First-principles data

[DFT-r2SCAN] LaTaN3 [C2/m, #12]: absolute value of eQV_zz/h at the tantalum nucleus = 503 MHz, maximum tantalum nuclear quadrupole resonance (NQR) frequency = 96.6 MHz
[DFT-r2SCAN] NaLi2SbCl6 [R3, #146]: absolute value of eQV_zz/h at the antimony nucleus = 58.0 MHz, maximum antimony nuclear quadrupole resonance (NQR) frequency = 17.4 MHz
[r²SCAN+rVV10] AsIF3 [Pc, #7]: absolute value of eQV_zz/h at the iodine nucleus = 1568 MHz, maximum iodine nuclear quadrupole resonance (NQR) frequency = 461 MHz
[DFT-r2SCAN] SrPt3Al2 [P6/mmm, #191]: absolute value of eQV_zz/h at the aluminum nucleus = 7.89 MHz, maximum aluminum nuclear quadrupole resonance (NQR) frequency = 2.37 MHz
[r²SCAN+rVV10] C10H9CuN3O6PV [P-1, #2]: absolute value of eQV_zz/h at the vanadium nucleus = 5.82 MHz, maximum vanadium nuclear quadrupole resonance (NQR) frequency = 1.19 MHz, zz component of the P electric-field-gradient tensor in its principal axis system = -5.30 ×10²¹ V/m², η of the EFG at P = 0.70
[DFT-r2SCAN] Ta4MnSi [P4/mcc]: absolute value of eQV_zz/h at the manganese nucleus = 22.3 MHz, maximum manganese nuclear quadrupole resonance (NQR) frequency = 6.68 MHz, zz component of the Si electric-field-gradient tensor in its principal axis system = 3.85 ×10²¹ V/m², η of the EFG at Si = 0.00
[DFT-r2SCAN] CaIrInGa [Cmc2_1, #36]: absolute value of eQV_zz/h at the indium nucleus = 184 MHz, maximum indium nuclear quadrupole resonance (NQR) frequency = 30.7 MHz, zz component of the Ga electric-field-gradient tensor in its principal axis system = 8.44 ×10²¹ V/m², η of the EFG at Ga = 0.03, absolute value of eQV_zz/h at the gallium nucleus = 34.9 MHz, maximum gallium nuclear quadrupole resonance (NQR) frequency = 17.5 MHz
[r²SCAN+rVV10] KCeCuTe3 [Cmcm, #63]: absolute value of eQV_zz/h at the copper nucleus = 1.19 MHz, maximum copper nuclear quadrupole resonance (NQR) frequency = 0.627 MHz
[r²SCAN+rVV10] Rb2TeBr2Cl4 [I4/m, #87]: absolute value of eQV_zz/h at the chlorine nucleus = 31.4 MHz, maximum chlorine nuclear quadrupole resonance (NQR) frequency = 15.7 MHz
[DFT-r2SCAN] WAlGe [F222, #22]: absolute value of eQV_zz/h at the germanium nucleus = 33.3 MHz, maximum germanium nuclear quadrupole resonance (NQR) frequency = 5.24 MHz
[r²SCAN+rVV10] RbAlThS4 [P2_1/m, #11]: absolute value of eQV_zz/h at the aluminum nucleus = 4.93 MHz, maximum aluminum nuclear quadrupole resonance (NQR) frequency = 1.44 MHz, zz component of the Th electric-field-gradient tensor in its principal axis system = 33.3 ×10²¹ V/m², η of the EFG at Th = 0.68, absolute value of eQV_zz/h at the thorium nucleus = 2503 MHz, maximum thorium nuclear quadrupole resonance (NQR) frequency = 698 MHz
[DFT-r2SCAN] LaPd2GaSi [P4/nmm, #129]: absolute value of eQV_zz/h at the gallium nucleus = 12.8 MHz, maximum gallium nuclear quadrupole resonance (NQR) frequency = 6.38 MHz, zz component of the Si electric-field-gradient tensor in its principal axis system = -0.31 ×10²¹ V/m², η of the EFG at Si = 0.00
[DFT-r2SCAN] MgPt9In2 [P4/mmm, #123]: absolute value of eQV_zz/h at the indium nucleus = 10.5 MHz, maximum indium nuclear quadrupole resonance (NQR) frequency = 1.74 MHz
[DFT-r2SCAN] LiSr3PtO6 [R-3c]: absolute value of eQV_zz/h at the strontium nucleus = 29.8 MHz, maximum strontium nuclear quadrupole resonance (NQR) frequency = 4.59 MHz, zz component of the O electric-field-gradient tensor in its principal axis system = 10.7 ×10²¹ V/m², η of the EFG at O = 0.04, absolute value of eQV_zz/h at the oxygen nucleus = 6.63 MHz, maximum oxygen nuclear quadrupole resonance (NQR) frequency = 1.99 MHz
[r²SCAN+rVV10] C13H19Cl2NO [P-1, #2]: absolute value of eQV_zz/h at the nitrogen nucleus = 1.38 MHz, maximum nitrogen nuclear quadrupole resonance (NQR) frequency = 1.32 MHz
[DFT-r2SCAN] CaScPt2Zn2 [P-3m1]: absolute value of eQV_zz/h at the zinc nucleus = 23.6 MHz, maximum zinc nuclear quadrupole resonance (NQR) frequency = 7.07 MHz
[DFT-r2SCAN] LaMgPd2Ge2 [P-3m1]: absolute value of eQV_zz/h at the magnesium nucleus = 4.21 MHz, maximum magnesium nuclear quadrupole resonance (NQR) frequency = 1.26 MHz, zz component of the Pd electric-field-gradient tensor in its principal axis system = 2.66 ×10²¹ V/m², η of the EFG at Pd = 0.00, absolute value of eQV_zz/h at the palladium nucleus = 42.4 MHz, maximum palladium nuclear quadrupole resonance (NQR) frequency = 12.7 MHz
[DFT-r2SCAN] Na2CrV2Se6 [C2/m, #12]: absolute value of eQV_zz/h at the chromium nucleus = 9.23 MHz, maximum chromium nuclear quadrupole resonance (NQR) frequency = 4.65 MHz, zz component of the V electric-field-gradient tensor in its principal axis system = -2.87 ×10²¹ V/m², η of the EFG at V = 0.92, absolute value of eQV_zz/h at the vanadium nucleus = 3.61 MHz, maximum vanadium nuclear quadrupole resonance (NQR) frequency = 0.704 MHz
[DFT-r2SCAN] TaVP4 [Cm]: absolute value of eQV_zz/h at the vanadium nucleus = 4.10 MHz, maximum vanadium nuclear quadrupole resonance (NQR) frequency = 0.805 MHz
[DFT-r2SCAN] ordered Mg2Ga0.5Al0.5 [Amm2, #38]: absolute value of eQV_zz/h at the aluminum nucleus = 2.71 MHz, maximum aluminum nuclear quadrupole resonance (NQR) frequency = 0.729 MHz
[DFT-r2SCAN] Nb6MnAs2 [P-62m, #189]: absolute value of eQV_zz/h at the arsenic nucleus = 9.88 MHz, maximum arsenic nuclear quadrupole resonance (NQR) frequency = 4.94 MHz
[DFT-r2SCAN] Ta2Ni3Al [P63/mmc]: absolute value of eQV_zz/h at the nickel nucleus = 6.02 MHz, maximum nickel nuclear quadrupole resonance (NQR) frequency = 3.39 MHz, zz component of the Al electric-field-gradient tensor in its principal axis system = -0.66 ×10²¹ V/m², η of the EFG at Al = 0.00, absolute value of eQV_zz/h at the aluminum nucleus = 2.33 MHz, maximum aluminum nuclear quadrupole resonance (NQR) frequency = 0.699 MHz
[r²SCAN+rVV10] SrCaMgSbAs [Cmc21]: absolute value of eQV_zz/h at the calcium nucleus = 1.60 MHz, maximum calcium nuclear quadrupole resonance (NQR) frequency = 0.338 MHz, zz component of the Mg electric-field-gradient tensor in its principal axis system = -0.92 ×10²¹ V/m², η of the EFG at Mg = 0.77, absolute value of eQV_zz/h at the magnesium nucleus = 4.43 MHz, maximum magnesium nuclear quadrupole resonance (NQR) frequency = 1.22 MHz
[DFT-r2SCAN] Sr2Pt4CuGe3 [P-4m2, #115]: absolute value of eQV_zz/h at the copper nucleus = 5.18 MHz, maximum copper nuclear quadrupole resonance (NQR) frequency = 2.59 MHz
[DFT-r2SCAN] LaNi3Cu2 [P6/mmm]: absolute value of eQV_zz/h at the nickel nucleus = 14.1 MHz, maximum nickel nuclear quadrupole resonance (NQR) frequency = 8.04 MHz, zz component of the Cu electric-field-gradient tensor in its principal axis system = -6.13 ×10²¹ V/m², η of the EFG at Cu = 0.00, absolute value of eQV_zz/h at the copper nucleus = 32.6 MHz, maximum copper nuclear quadrupole resonance (NQR) frequency = 16.3 MHz
[r²SCAN+rVV10] C15H15O2RuS [P-1, #2]: absolute value of eQV_zz/h at the sulfur nucleus = 26.8 MHz, maximum sulfur nuclear quadrupole resonance (NQR) frequency = 14.0 MHz
[r²SCAN+rVV10] Y4SbTe2S [P2/m, #10]: absolute value of eQV_zz/h at the sulfur nucleus = 1.59 MHz, maximum sulfur nuclear quadrupole resonance (NQR) frequency = 0.821 MHz
[r²SCAN+rVV10] Cs2TiTe3 [Cmcm, #63]: absolute value of eQV_zz/h at the titanium nucleus = 8.00 MHz, maximum titanium nuclear quadrupole resonance (NQR) frequency = 1.65 MHz
[r²SCAN+U] Li2Cr2SnO6 [Cmce]: absolute value of eQV_zz/h at the chromium nucleus = 9.76 MHz, maximum chromium nuclear quadrupole resonance (NQR) frequency = 5.08 MHz, zz component of the Sn electric-field-gradient tensor in its principal axis system = -12.0 ×10²¹ V/m², η of the EFG at Sn = 0.76
[DFT-r2SCAN] CaPdCu4 [P-6m2]: absolute value of eQV_zz/h at the palladium nucleus = 110 MHz, maximum palladium nuclear quadrupole resonance (NQR) frequency = 32.9 MHz
[r²SCAN+U] CeCrSbO6 [P-31c, #163]: absolute value of eQV_zz/h at the antimony nucleus = 47.0 MHz, maximum antimony nuclear quadrupole resonance (NQR) frequency = 14.1 MHz, zz component of the O electric-field-gradient tensor in its principal axis system = -6.77 ×10²¹ V/m², η of the EFG at O = 0.91, absolute value of eQV_zz/h at the oxygen nucleus = 4.19 MHz, maximum oxygen nuclear quadrupole resonance (NQR) frequency = 1.12 MHz
[r²SCAN+U] BiMnGaO5 [Pbam, #55]: absolute value of eQV_zz/h at the manganese nucleus = 24.6 MHz, maximum manganese nuclear quadrupole resonance (NQR) frequency = 6.98 MHz, zz component of the Ga electric-field-gradient tensor in its principal axis system = 6.77 ×10²¹ V/m², η of the EFG at Ga = 0.19, absolute value of eQV_zz/h at the gallium nucleus = 28.0 MHz, maximum gallium nuclear quadrupole resonance (NQR) frequency = 14.1 MHz